Computed values

Sn in dilute solid solution in C<sub>3</sub>Mo<sub>2</sub>Nb<sub>2</sub> (space group C2/m, #12) was studied in DFT (r2SCAN), where its solution enthalpy ΔH<sub>sol</sub> of tin equals 3.61 eV, its Sn solution enthalpy at saturation equals 3.61 eV and its change in supercell volume due to one Sn atom equals 3.7 Å3.
Within DFT (r2SCAN), Sn in dilute solid solution in Fe<sub>2</sub>Ge<sub>3</sub>Mn (space group Cmmm, #65) is found to have a solution enthalpy ΔH<sub>sol</sub> of tin of 0.36 eV, a Sn solution enthalpy at saturation of 0.36 eV and a change in supercell volume due to one Sn atom of 7.2 Å3.